First-principles data

Compound, System, Method, Remark, "Energy of adsorption, negative when adsorption is favorable [eV]"
"COF2-adsorbed hydroxylated α-Al2O3 (0001) surface, 15.3 bridging OH groups/nm²", "molecular adsorption, coverage 0.73 nm⁻²", RPBE-D3//r2SCAN+rVV10, not checked against measurements, -0.42